clean NiAl(110), C atom (in C4F4; bonded to F and 2 C) of reacted hexafluorobutadiene (split into 2 × F (on Al) and C4F4 (on Al and Ni)), coverage 1.08 per nm²; PBEsol ΔSCF on r2SCAN+rVV10 geometries (remark: its lab check passed, but had no case like this; other products may be lower); C 1s BE (vs. E_F, one-point calibration to experiment): 286.12 eV